Calculated properties

Pt5Al in C2/m, (100) surface, 17.2 Å film | BEEF-vdW | WF: 5.54 eV
Ba2Zn2Al in C2/m, (010) surface, 9.9 Å film | DFT-HSE06 | WF: 2.52 eV
Pt3Sn in P63/mmc, (0001) surface, 9.2 Å film | vdW-DF2 | WF: 5.23 eV
PdLa3, (100)-cut slab, thickness ≈ 7 Å | vdW-DF-cx | WF: 2.25 eV
tetragonal Ti5GeSb2(101) surface in I4/mcm, #140, 6.9-Å-thick slab | r²SCAN+D3(BJ)-ATM | WF: 3.82 eV
trigonal Nb3ZrCN3(11-20) surface in P3m1, #156, 6.1-Å-thick slab | r²SCAN+SOC | WF: 3.86 eV
Ti2HfTe6, neutral Hf on the Ti site in a sheet, 36-atom simulation cell | r²SCAN+D3(BJ) | WF: 4.96 eV
orthorhombic Ni2Pd4Ge2Si(010) surface in Amm2, #38, 5.4-Å-thick slab | DFT (LDA) | WF: 4.93 eV